Calculated properties

When HfFeNiSi₂ (No. 119) (uniaxial strain ∥ [001]: -0.8%) is calculated with HSE06, the calculated band gap is 0.0 eV.
We ran MVS on LuHf₂NbO₈ (No. 82) and found that its calculated band gap is 4.0 eV.
When KRhTe₂ (No. 164) is calculated with revM06, the calculated band gap is 2.2 eV.
We ran QSGW on Sn3SeS5 (R3) and found that its calculated band gap is 2.6 eV.